Computed values

PaTaMn₂H₆ (R3̄m) was studied in r2SCAN, where its volume per atom equals 8.4 Å^3/atom.
RbVOF4 (P21/c) was studied in r2SCAN, where its principal component of the electric field gradient at the rubidium site equals -1.84 ×10²¹ V/m², its EFG asymmetry (Rb) equals 0.25, its Rb quadrupolar coupling constant CQ (absolute value) equals 5.94 MHz, its highest ν_NQR(Rb) equals 3.00 MHz, its principal component of the electric field gradient at the vanadium site equals 1.37 ×10²¹ V/m² and its EFG asymmetry (V) equals 0.94.
Within r2SCAN, ZrNiPtAl (F4̄3m) is found to have a plasma frequency of 4.65 eV, an rms band velocity at the Fermi level of 4.42 ×10⁵ m/s and a ρ0λ product of 10.3 ×10⁻¹⁶ Ω m².
SmCuPb (P6₃mc) was studied in r2SCAN, where its N(EF) with SOC equals 0.12 per eV per atom.